{"compound": "Sr2SF2", "space_group": "I4/mmm", "method": "SevenNet-l3i5+D3(BJ) (machine-learned potential)", "formation energy [eV per atom]": -3.3}
{"compound": "α-V2O5", "space_group": "Pmmn", "system": "+2.25% shear strain between [010] and [100]", "method": "r²SCAN+D3(BJ)-ATM", "static dielectric constant": 17, "lab value": "unstrained V2O5 (Pmmn): static permittivity 14"}
{"compound": "BaAuCu", "space_group": "P-6m2", "method": "PET-OMat-S (machine-learned potential)", "formation energy [eV per atom]": -0.4}
{"compound": "zinc-blende ZnSe", "space_group": "F-43m", "method": "PET-OMat-S (machine-learned potential)", "mean lattice thermal conductivity at 300 K [W/(m K)]": 15.76, "mean lattice thermal conductivity at 300 K with a single isotope of each element [W/(m K)]": 16.60, "lab value": "thermal conductivity 18 W/(m K) (cubic, single crystal)"}
{"compound": "LaPtAs", "space_group": "I41md", "system": "+3% (110) biaxial strain", "method": "OFR2", "volume [Å³ per atom]": 23}
{"compound": "aluminum tantalate", "space_group": "P2/c", "method": "DFT (PBEsol)", "elastic Debye temperature [K]": 578.9}
{"compound": "Na2TiCrTe4", "space_group": "P2/m", "method": "DFT (PBEsol)", "remark": "without LO-TO splitting", "highest zone-center phonon frequency [cm⁻¹]": 238}
{"compound": "BaSrSi", "space_group": "Pnma", "method": "DFT-LDA", "formation energy [eV per atom]": -0.4}
{"compound": "titanium aluminide", "space_group": "P4/mmm", "method": "PET-OMAD-S (machine-learned potential)", "volume [Å³ per atom]": 16}
{"compound": "CaGa2O4", "space_group": "Cmcm", "method": "DFT (PBEsol)", "remark": "without LO-TO splitting", "highest zone-center phonon frequency [cm⁻¹]": 682}
{"compound": "TiCuZnAl", "space_group": "Pmmm", "system": "on the lattice of TiAuZnAl", "method": "r2SCAN meta-GGA", "remark": "without LO-TO splitting", "highest zone-center phonon frequency [cm⁻¹]": 324}
{"compound": "Y4BiAsO4", "space_group": "Cmmm", "method": "DFT (PBEsol)", "density of states within about 0.4 eV of the Fermi level [states/eV per atom]": 0.142, "shear modulus (Hill average) [GPa]": 36.54, "Young's modulus (Hill average) [GPa]": 95.00, "highest zone-centre vibration of the computed cell [cm⁻¹]": 616.6, "Poisson's ratio (Hill average)": 0.300, "longitudinal speed of sound in a polycrystal [km/s]": 4.523}
{"compound": "ordered Ba2ZnAs1.5P0.5", "space_group": "Cm", "method": "DFT (PBEsol)", "remark": "doubtful", "static dielectric constant": 24}
{"compound": "ordered La2TiMg0.5Zn0.5N", "space_group": "I4/mmm", "method": "HSE06 hybrid DFT", "volume [Å³ per atom]": 23}
{"compound": "LaTi2PdIr", "space_group": "I4mm", "method": "r2SCAN meta-GGA", "remark": "without LO-TO splitting", "highest zone-center phonon frequency [cm⁻¹]": 273}
{"compound": "Ta2CO", "space_group": "P-3m1", "method": "DFT (PBEsol)", "lowest optical phonon at the zone centre (negative if imaginary) [cm⁻¹]": 70.93, "resistivity from phonons at 300 K (in the basal plane) [μΩ cm]": 35.73, "resistivity from phonons at 300 K (along c) [μΩ cm]": 244.7, "electron-phonon coupling constant λ": 0.634, "electrons' mean free path at 300 K [nm]": 3.540}
{"compound": "Ag3Y6Al2In", "space_group": "Immm", "method": "DFT (PBEsol)", "bulk modulus [GPa]": 71}
{"compound": "Ta4W", "space_group": "R-3m", "system": "uniaxial [11-20] strain of -3%", "method": "r2SCAN meta-GGA", "mean transverse strain [%]": 1.129}
{"compound": "BaSbSi", "space_group": "P-6m2", "method": "rev-vdW-DF2", "density of states within about 0.2 eV of the Fermi level [states/eV per atom]": 0.526, "mean Fermi velocity [10⁵ m/s]": 6.372}
{"compound": "TaSi", "space_group": "Cmcm", "method": "HISS", "calculated band gap [eV]": 0.0}
{"compound": "ZrIn3", "space_group": "I4/mmm", "system": "+1.2% (001) biaxial strain", "method": "r2SCAN meta-GGA", "lowest optical phonon at the zone centre (negative if imaginary) [cm⁻¹]": 75.86}
{"compound": "Y2ScRh3Ni3In3", "space_group": "Imm2", "method": "r2SCAN meta-GGA", "longest distance from Rh to its first shell of neighbours [Å]": 3.413}
{"compound": "BaPb3O4", "space_group": "I4mm", "system": "uniaxial [100] strain of -0.75%", "method": "r2SCAN meta-GGA", "energy relative to the unstrained cell [meV/atom]": 0.336, "uniaxial stress, positive in tension [GPa]": -0.664}
{"compound": "HfNb2", "space_group": "Cmcm", "method": "PET-MAD-S 1.6 (machine-learned potential)", "remark": "without LO-TO splitting", "highest zone-center phonon frequency [cm⁻¹]": 199}
{"compound": "La2PtCuC", "space_group": "P4/mmm", "method": "SevenNet-0 (machine-learned potential)", "shear modulus (Hill average) [GPa]": 14.50, "Young's modulus (Hill average) [GPa]": 40.60, "elastic constant C11 [GPa]": 81.89, "elastic constant C12 [GPa]": 41.41, "elastic constant C13 [GPa]": 50.98, "elastic constant C33 [GPa]": 220.6}
{"compound": "Mo4Rh", "space_group": "R-3m", "method": "MACE-MPA-0 (machine-learned potential)", "shear modulus (Hill average) [GPa]": 74.83, "Young's modulus (Hill average) [GPa]": 205.7, "elastic constant C11 [GPa]": 386.4, "elastic constant C12 [GPa]": 241.6, "elastic constant C13 [GPa]": 198.3, "elastic constant C33 [GPa]": 406.1}
{"compound": "moncheite (platinum ditelluride)", "system": "+1.5% shear, axes [1-100] and [11-20]", "method": "HSEsol", "lowest optical phonon at the zone centre (negative if imaginary) [cm⁻¹]": 113.7}
{"compound": "SrZrTeO6", "space_group": "P312", "method": "GW (G₀W₀@PBEsol)", "calculated smallest direct gap [eV]": 5.019}
{"compound": "KSbTe2", "space_group": "R3m", "method": "DFT (PBEsol)", "remark": "without LO-TO splitting", "highest zone-center phonon frequency [cm⁻¹]": 158}
{"compound": "ordered CdGe0.5Si0.5As2", "space_group": "I-4", "system": "pressure: 3 GPa", "method": "r2SCAN meta-GGA", "remark": "without LO-TO splitting", "highest zone-center phonon frequency [cm⁻¹]": 397}
{"compound": "ordered Mg0.5Zn0.5O", "space_group": "Pmc21", "method": "r2SCAN meta-GGA", "formation energy [eV per atom]": -2.3}
{"compound": "Li2HgSnSeTe3", "space_group": "Cm", "system": "uniaxial [010] strain of +1.6%", "method": "r2SCAN meta-GGA", "remark": "without LO-TO splitting", "highest zone-center phonon frequency [cm⁻¹]": 348}